Computed values

Calculations on orthorhombic Co1 Cu1 Fe1 Pd1 in Pmmm with EAM (force field) (remark: doubtful: it relaxed to a cell whose proportions differ from the given one's by over 8%) yield a volume per atom of 12.5 Å³/atom.

Calculations on Na3In in Fm-3m with GGA-PBEsol (remark: without LO-TO splitting) yield a top zone-centre optical mode of 149 cm^-1.

With r2SCAN+D3(BJ), we obtain for monoclinic Mo3 Re1 S4 Se4 in Pm a DOS within ~0.4 eV of EF of 0.230 states/eV per atom.

Calculations on Pt4GeSi3 in Pm with revPBE yield a volume per atom of 16.1 Å³/atom.

With PET-MAD-S 1.6 (machine-learned potential), we obtain for tetragonal Ge1 O8 Si1 Ti1 Zr1 in I-4m2 (at a pressure of 10 GPa) a volume per atom of 10.4 Å³/atom.

With vdW-DF, we obtain for CdTaO3 in Pm-3m a volume per atom of 13.3 Å³/atom.

With GGA-PBEsol, we obtain for Ga2S2Te in I41md (+3.6% biaxial strain in the (001) plane) (remark: doubtful) an electron effective mass m* of 0.46 m₀.

With r²SCAN, we obtain for rhombohedral Cl3 Ge2 N3 Zn2 in R3 an electron effective mass m* of 0.25 m₀.

With PET-OMat-S (machine-learned potential), we obtain for TiMn6Al3As3 in P-6m2 a ΔHf of -0.31 eV atom⁻¹.

Calculations on triclinic Mg3 N8 Si4 Zn1 in P1 with PBE0 yield a calculated minimum direct band gap of 6.422 eV.

Calculations on O1-CoO2 in P-3m1 with vdW-DF-cx yield a magnetic moment of 0.22 μB/atom.

With WC, we obtain for trigonal Cd5 Te6 Zn1 in P31m ((0001) in-plane biaxial strain of -1%) an energy difference ΔE with respect to the unstrained lattice of 1.375 meV atom⁻¹ and a ⟨σ∥⟩ (tension positive) of -0.757 GPa.